Mg3PbO4 (I4mm) / DFT-LDA (remark: doubtful: the cell and its end members may not have kept one structure) / energy of mixing ΔE_mix (reference states: PbO and MgO, both in space group P4/nmm) 26.39 meV per atom